When Pb4SF6 [P-43m, no. 215] is calculated with DFT (r2SCAN), the net magnetic moment is 0.00 μB per atom.
We ran DFT (r2SCAN) on HoRhSi3 [I4mm] and found that its volume is 16.7 Å³ per atom.
We ran DFT (PBEsol) on NbN on nitride planes Al·Al·Al·Ga·Ga·Ga·Al·Al·Ga·Ga·Ga on GaN at +0% strain, In in channel plane 5 (remark: planes in order from the GaN) and found that its sheet density is 10.2 10¹²/cm², its mean barrier height is 1.11 eV, its least buckling of a nitride plane is 0.57 Å, its depth of the electron gas is 9.83 Å and its subband splitting is 0.883 eV.
When Si: the Si(001) surface with 1 As, 1 P and 4 H added, structure 19a564 is calculated with DFT (r2SCAN), the energy from the start is -0.73 eV.
When Ni4Ga5Sb [P3m1, no. 156] is calculated with DFT (r2SCAN), the shear modulus is 61 GPa and the Young's modulus is 159 GPa.
We ran DFT (r2SCAN) on Li3Sc(BO3)2 [P21/c] and found that its formation energy is -2.79 eV per atom.
We ran r2SCAN+rVV10 on CdBrCl [I4/m, no. 87] and found that its density is 4.24 g/cm³, its energy above competing phases is 28 meV/atom and its cohesive energy is 2.59 eV/atom.
We ran DFT (r2SCAN) on Na3AsS4 [P-421c, no. 114] and found that its calculated least direct gap is 1.95 eV.
When a (11-1)-oriented Cs2Cd2O3 surface [P21/m, no. 11] is calculated with r2SCAN+rVV10, the surface energy is 0.55 J/m².
We ran PET-MAD, on a structure that it relaxed and DFT didn't on the (10-12) surface of ScIr2 [P63/mmc] and found that its adsorption energy of C by a learned potential, which relaxed the structure is 1.38 eV.
We ran DFT (r2SCAN) on LaCuBi2 [P4/nmm, no. 129] and found that its net magnetic moment is 0.00 μB per atom.
We ran VASP (PBEsol, Makov-Payne) on 3-fold VO beside the dopant in Nb-doped HfO2 (5 nm) on SiO2 (3.5 nm) and found that its binding energy is -0.505 eV, its memory window is 3.12 V, its log10 of the retention time in s is 9.83 and its log10 of the erase time in s is -1.36.
We ran DFT (PBE) on the (0001) surface of BaAuSi [P-6m2] and found that its surface energy is 0.77 J/m².
We ran our DFT code (r2SCAN) on Si, doped with 10^20.4 cm⁻³ Ga and 10^20 cm⁻³ Sn, grown at 1200 °C with 10^−3 bar of hydrogen and found that its log10 of the holes per cm³ is 20.40, its acceptor level is 0.0398 eV, its log10 of the solubility per cm³ is 20.51 and its supersaturation is -0.0684 eV.
When ThAs [Fm-3m, no. 225] is calculated with r2SCAN+rVV10, the net magnetic moment is 0.00 μB per atom.
When zinc-blende GaP [F-43m] is calculated with optB86b-vdW, the density is 4.07 g/cm³ and the energy above competing phases is -337 meV/atom. Experiment gives it a density of 4138 kg/m³ (zincblende, 298 K).